Simulation summary

Compound; Case; Method; Remark; Result
H at an interstitial site in amorphous In-Ga-Zn oxide (In:Ga:Zn = 3:2:1 at. ratio); sample-averaged; HSE06 + transition-state theory with r2SCAN prefactors; "a learned potential made the glass; the activation energy is too high, to judge by measurements"; log10 of the defect diffusivity in cm²/s, charge +1, 100 °C -17.0
H at an interstitial site in amorphous In-Ga-Zn oxide (In:Ga:Zn = 2:1:1 at. ratio); sample-averaged; r2SCAN + transition-state theory; "a learned potential made the glass; the activation energy is too high, to judge by measurements"; log10 of the defect diffusivity in cm²/s, charge +1, 100 °C -17.8
H interstitial in low-density amorphous InGaZnO4 (5.53 g/cm³); sample-averaged; DD-PBE0 + transition-state theory with r2SCAN prefactors; "a learned potential made the glass; the activation energy is too high, to judge by measurements"; log10 of the defect diffusion coefficient in cm²/s at 100 °C, with the Fermi level at the CBM and trapping at charge -1 -21.0
H at an interstitial site in amorphous In-Ga-Zn oxide (In:Ga:Zn = 1:2:1 at. ratio); simulation cell of 171 atoms, sample ID 2; HSE06 (relaxed in HSE06) + transition-state theory with r2SCAN prefactors; "a learned potential made the glass; the activation energy is too high, to judge by measurements"; "log10 of the defect diffusivity in cm²/s, charge +1, 100 °C -19.1; log10 of the defect diffusivity in cm²/s, charge +1, 200 °C -15.5; log10 of the defect diffusivity in cm²/s, charge +1, 300 °C -13.2; log10 of the defect diffusivity in cm²/s, charge +1, 400 °C -11.6"
H at an interstitial site in amorphous In-Ga-Mg oxide (In:Ga:Mg = 1:1:1 at. ratio); simulation cell of 154 atoms, sample ID 6; r2SCAN + transition-state theory; "a learned potential made the glass; the activation energy is too high, to judge by measurements on In-Ga-Zn oxides"; "log10 of the defect diffusion coefficient in cm²/s at 100 °C, with the Fermi level at the CBM and trapping at charge -1 -18.2; log10 of the defect diffusion coefficient in cm²/s at 200 °C, with the Fermi level at the CBM and trapping at charge -1 -14.6; log10 of the defect diffusion coefficient in cm²/s at 300 °C, with the Fermi level at the CBM and trapping at charge -1 -12.3; log10 of the defect diffusion coefficient in cm²/s at 400 °C, with the Fermi level at the CBM and trapping at charge -1 -10.6"
interstitial hydrogen in amorphous indium silicon oxide (In:Si = 5:1); simulation cell of 155 atoms, sample ID 3; DD-PBE0 + transition-state theory with r2SCAN prefactors; "a learned potential made the glass; the activation energy is too high, to judge by measurements on In-Ga-Zn oxides"; log10 of the defect diffusion coefficient in cm²/s at 400 °C, with the Fermi level at the CBM and trapping at charge -1 -12.2